First-principles data

1. Br9Nb2S4Tl5 in Immm, No. 71: r²SCAN+rVV10 E_form -0.98 eV atom⁻¹
2. O32S7SiTe8 in P1, No. 1: HSE06 E_form -1.04 eV atom⁻¹
3. DyPdTl in P-62m, No. 189: r²SCAN E_form -0.74 eV atom⁻¹
4. Ga2PdTb in Cmcm, No. 63: r²SCAN E_form -0.86 eV atom⁻¹
5. AuHf6Mo11O48 in P1, No. 1: r²SCAN+rVV10 E_form -2.37 eV atom⁻¹
6. Ca7Hf12O32Pb in Cm, No. 8: r²SCAN E_form -3.54 eV atom⁻¹
7. Pd5ScSe in P4/mmm, No. 123: r²SCAN E_form -0.62 eV atom⁻¹
8. As7In24O56Ta in C2, No. 5: r²SCAN E_form -1.75 eV atom⁻¹
9. BiNiSe in P213, No. 198: r²SCAN E_form -0.25 eV atom⁻¹
10. In2O6SnZn in R3, No. 146: HSE06 E_form -1.58 eV atom⁻¹
11. GeHg2P4Si in I-4, No. 82: r²SCAN E_form -0.06 eV atom⁻¹
12. GeIrLa in I41md, No. 109: r²SCAN E_form -0.94 eV atom⁻¹
13. Cu2HgS3SeSn in Cm, No. 8: HSE06+D3 E_form -0.39 eV atom⁻¹
14. FePr2RuSi2 in P-4m2, No. 115: r²SCAN E_form -0.61 eV atom⁻¹
15. Fe13Ge2 in P-1, No. 2: r²SCAN E_form -0.04 eV atom⁻¹
16. AsSbTe3 in Pnma, No. 62: r²SCAN+D4 E_form -0.04 eV atom⁻¹
17. Sb3AsTe6 in P21/m: r²SCANh E_form -0.06 eV atom⁻¹
18. CsNa5Bi2 in Immm: r²SCAN+rVV10 E_form -0.46 eV atom⁻¹
19. filled skutterudite As12LaRu4 in Im-3, No. 204: r²SCAN E_form -0.56 eV atom⁻¹
20. Au3Bi2KNa2 in R-3m, No. 166, spin polarization neglected: r²SCAN+rVV10 E_form -0.36 eV atom⁻¹
21. Hf7MgO16Sr in P1, No. 1: PBE0 E_form -3.49 eV atom⁻¹
22. O16P3SbY4 in P1, No. 1, spin polarization neglected: r²SCAN E_form -3.02 eV atom⁻¹
23. N24ReSi17 in Pm, No. 6: r²SCAN E_form -1.14 eV atom⁻¹
24. AgBiF4 in P4/mmm, No. 123: r²SCAN0 E_form -2.15 eV atom⁻¹